{"compound": "an isolated pair of neutral K and Bi atoms", "system": "lowest electronic state found, relative to the separate atoms", "method": "scalar-relativistic MP2", "remark": "not checked against measurements; lacks spin-orbit coupling, which matters here", "interatomic potential at 3 Å [eV]": -0.715}
{"compound": "two-atom system of uncharged Ba and Hg in free space", "system": "lowest potential curve found, separated-atom asymptote set to zero", "method": "scalar-relativistic r²SCAN", "remark": "not checked against measurements", "interatomic potential at 1.5 Å [eV]": 46.58, "interatomic potential at 1.6 Å [eV]": 32.11, "interatomic potential at 1.8 Å [eV]": 15.68, "interatomic potential at 2 Å [eV]": 7.889, "interatomic potential at 2.2 Å [eV]": 4.063, "interatomic potential at 2.4 Å [eV]": 2.109}